DFT results

Co$_2$Ag$_3$Al$_3$ in P4/mmm; SOGGA; net moment: 0.11 μB per atom
Fe6PtNi in Fm-3m, +2.25% biaxial strain in the (110) plane; r²SCAN; net moment: 2.25 μB per atom
Mg$_6$MnAs$_2$ in P$\bar{6}$2m, +1.5% uniaxial strain along [0001], other dimensions held; GGA-PBEsol; net moment: 0.40 μB per atom
Cr$_4$HfSe$_8$ in P$\bar{3}$m1; GGA-PBEsol; net moment: 0.85 μB per atom
CrMoN$_2$ in P4/mmm; optB88-vdW; net moment: 0.50 μB per atom
Hf$_2$ZrVN$_4$ in Pmmm, at 6 GPa; r²SCAN; net moment: 0.27 μB per atom
CrGaB$_2$O$_6$ in R$\bar{3}$, +2.25% uniaxial strain along [0001]; rSCAN; net moment: 0.30 μB per atom
Fe$_2$CoNiB$_4$ in Amm2, +1% biaxial strain in the (010) plane, other dimensions held; GGA-PBEsol; net moment: 0.15 μB per atom